* WSiC2 [Pmn21]: LDA theoretical E$_{gap}$ 0.0 eV
* Si$_2$CGe [#156]: rev-vdW-DF2 D(E) averaged from about 0.2 eV below to about 0.2 eV above E$_F$ 0.248 states/eV per atom, avg. Fermi velocity v$_F$ 5.436 10⁵ m/s